{"formula": "tBuSH adsorbed on bare Cu(111)", "case": "coverage 1.14 per nm², intact", "xc": "r2SCAN+rVV10", "shortest bond from adsorbate S to surface Cu [Å]": 2.30, "maximum change in S–C bond length upon adsorption [Å]": 0.034}